* Mg3P2 in Ia-3, Ge substituting for P (site 2 of 2), 1 in 16: DFT-PBE energy of substitution 2.48 eV
* C15 TaCo2 in Fd-3m, Fe substituting for Co, 1 in 16: SevenNet-l3i5 (machine-learned potential) energy of substitution 0.02 eV
* Ga2AlSb3 in P1, Cd substituting for Ga (site 2 of 4), 1 in 8: AM05 (remark: doubtful: it includes the strain energy of another functional's geometry) energy of substitution 0.82 eV
* monoclinic MgCd₅Se₅Te in #8, Zn_Cd (site 2 of 5), 1 out of 15: DFT-PBEsol energy of substitution -0.08 eV
* hexagonal ordered Zr₀.₅Ti₀.₅As in #187, Si_As (next to 6 Zr), 1 out of 16: PET-OMAD-S (machine-learned potential) energy of substitution 1.09 eV
* SnSi3C4 in P-43m, Ga substituting for Sn, 1 in 4: DFT-r2SCAN (remark: doubtful: it includes the strain energy of another functional's geometry) energy of substitution -0.25 eV
* rhombohedral Pd₄Al₃Ge in #146, Sb_Ge, 1 out of 4: DFT-r2SCAN (remark: doubtful: it includes the strain energy of another functional's geometry) energy of substitution 0.88 eV
* rhombohedral LaTi₂BiO₆ in #155, N_O (3-fold site), 1 out of 18: DFT-r2SCAN energy of substitution 2.18 eV